Task: estimate the r²SCAN with the gap of HSE06, with independent particles result for Li$_{2}$C$_{2}$ (lithium carbide) (Immm).
Answer: film's extinction coefficient k at 248 nm 0.09 and film's refractive index n at 248 nm 2.32

Task: estimate the r²SCAN+rVV10, with independent particles result for Ag$_{3}$BiTe$_{4}$ (silver bismuth telluride) (C2/m).
Answer: film's extinction coefficient k at 248 nm 2.07 and film's refractive index n at 248 nm 1.27